Computed values

compound & case & functional & remark & frequency of the highest harmonic H mode [1/cm] & Q$_B$(H) [e] \\
\hline
low-density amorphous InGaZnO$_4$ (mass density 5.53 g/cm³) containing an H_i defect & net charge -1, bond lengths: H-Zn 1.62/1.76 Å, H-In 2.21 Å, closest H-O contact: 2.47 Å & r²SCAN & a learned potential made the glass; this method's wavenumbers just missed their lab check & 1652 & -0.46 \\